Calculated properties

Calculations on the nitrogen–oxygen complex (N_P–O_P) in zinc-blende InP (F-43m, #216) (charge +1, Cs symmetry) with HSE06 at r²SCAN's lattice (remark: the structure may be metastable in r2SCAN) yield a length of the shortest N–In bond at the defect center in a supercell of 64 lattice sites with single-k-point sampling of 2.157 Å and a mean bond length d_O–In from the defect O to its 3 nearest In atoms (64-atom host supercell, 1×1×1 k-mesh) of 2.203 Å.